formula & system & theory & remark & preferred charge state for a Fermi level at the Si valence-band edge [e] & stable charge state with the Fermi level at the conduction band minimum of Si [e] \\
\hline
a Si dangling bond (backed by three Si) near the interface of SiO2 on Si(001) (model 3) & 0.9 Å into the Si from interface 2 & HISS & one site in one model; shallow levels aren't counted & 0.00 & -1 \\